Calculated properties

With GGA-PBEsol, we obtain for PbSnFeLiO6 [R3, #146] (remark: doubtful: the cell and its end members may not have kept one structure) an alloy formation enthalpy from the R3 parent compounds LiFePb2O6 and LiFeSn2O6 of -18.56 meV per atom.